Calculated properties

compound & space group & system & functional & remark & result \\
\hline
CaF2 & Fm-3m & (311) surface, 8.2 Å film & HSEsol & - & electron affinity χ 1.13 eV \\
PdAu$_{2}$Cu$_{2}$Zn$_{2}$ & C2/m, #12 & (0 0 1) surface plane, 12.5 Å thick & optB88-vdW & - & computed electronic band gap 0.00 eV \\
HfCoGe & P-62c & Ni substituting for Co (next to 6 Ge and 3 Hf), 1 in 12 & r²SCAN & - & average DOS within approximately ±0.4 eV of the Fermi level 0.399 states/eV per atom \\
WVO$_{4}$ & Pmn2$_{1}$, #31 & (0 1 0) surface plane, 9.4 Å thick & r²SCAN & - & vacuum work function 5.55 eV \\
PtIn$_{5}$ & I4/mcm, #140 & (1 0 0) surface plane, 3.5 Å thick & HSE06 & doubtful: it includes the strain energy of another functional's geometry & surface energy σ 0.63 J/m^2 \\
RhCo$_{3}$ & Pm-3m, #221 & (3 1 1) surface plane, 6.5 Å thick & BLYP & - & vacuum work function 4.34 eV \\
tetragonal MnN & - & indium-on-manganese substitution (In$_{Mn}$), site fraction 1/16 & r²SCAN & - & average DOS within approximately ±0.4 eV of the Fermi level 0.290 states/eV per atom; degree of spin polarisation around E$_{F}$ 1.51 %; cell spin magnetic moment 4.144 μB; largest atomic spin magnetic moment 3.582 μB \\
TaNbC & P3m1, #156 & (11-20) surface plane, 4.7 Å thick & optB86b-vdW & - & average DOS within approximately ±0.2 eV of the Fermi level 0.893 states/eV per atom \\